[r2SCAN+rVV10] Cu (110) [Fm-3m] covered by Ta5N6 (10-10) [P63/mcm], lattice match 4: W_sep = 3.29 J/m^2, shortest nearest-neighbour distance across the interface = 2.00 angstrom, work function of Ta5N6 minus that of Cu = -0.503 eV
[DFT-r2SCAN] tetragonal Ba2Zn3As2O2 (I4/mmm, tetragonal), (118) slab: surface energy = 0.70 J/m^2